Calculated properties

## CdHgSnGeAs4 [I-4, tetragonal]
LAK results
remark: doubtful: it includes the strain energy of another functional's geometry
mixing energy relative to Cd2SnGeAs4 and Hg2SnGeAs4 in the I-42m structure: 1.050 meV per atom